Q: What does DFT (LDA) give for the (11-20) surface of Zn2SeTe (P3m1) (10.3 Å film) (remark: doubtful: it includes the strain energy of another functional's geometry)?
A: The specific surface energy is 0.43 J/m^2.

Task: estimate the MACE-MPA-0 (machine-learned potential) result for a LiGaS₂(112̄0) slab (R3m) (7.2 Å thick film).
Answer: specific surface energy 0.02 J/m^2

Task: estimate the PET-OMAD-S (machine-learned potential) result for a Ga₃PAsSb(112̄0) slab (P3m1) (4.1 Å thick film).
Answer: specific surface energy 0.50 J/m^2

Task: estimate the PET-OMat-S (machine-learned potential) result for a HfCoNiSi₂(100) slab (P4/nmm) (3.7 Å thick film).
Answer: specific surface energy 2.05 J/m^2

Task: estimate the SevenNet-0 (machine-learned potential) result for a Zr₄CN₃(010) slab (C2/m) (4.9 Å thick film).
Answer: specific surface energy 2.53 J/m^2

Task: estimate the DFT-PBEsol result for an InAl₂As₃(100) slab (I4̄m2) (8.2 Å thick film).
Answer: specific surface energy 0.70 J/m^2

Task: estimate the DFT (LDA) result for a MgZn₂O₃(100) slab (C2/m) (13.4 Å thick film).
Answer: specific surface energy 2.06 J/m^2

Task: estimate the DFT-PBE result for an YAuGe(112̄0) slab (P6₃mc) (8.9 Å thick film).
Answer: specific surface energy 1.23 J/m^2

Q: What does DFT-PBE give for a CuAl2-type Ta₂Ni(101) slab (3.8 Å thick film)?
A: The specific surface energy is 2.62 J/m^2.

Task: estimate the DFT-PBE result for an AuCu₃Sn₄(010) slab (C2/m) (4.3 Å thick film).
Answer: specific surface energy 0.67 J/m^2

Task: estimate the DFT-PBEsol result for a SrCu₂As₂(100) slab (I4/mmm) (4.1 Å thick film).
Answer: specific surface energy 0.89 J/m^2

Q: What does SevenNet-0 (machine-learned potential) give for the (110) surface of Al2CoCu (P4/mmm) (8.0 Å film)?
A: The specific surface energy is 1.34 J/m^2.